Simulation summary

HSE run on 3C-silicon carbide, vacancy–P complex (V_C–P_Si), 3C polytype, charge 0, spin 1/2, about Cs symmetry, nucleus: C with 4 Si at 1.87 to 1.88 Å, 1.87 Å from the atom with the most spin finished: ¹³C hyperfine tensor eigenvalue with the smallest absolute value = 34.3 MHz, intermediate-magnitude principal value of the ¹³C hyperfine tensor = 35.0 MHz, ¹³C hyperfine tensor eigenvalue with the largest absolute value = 45.0 MHz, core spin-polarisation contribution to the ¹³C Fermi contact term = -2.51 MHz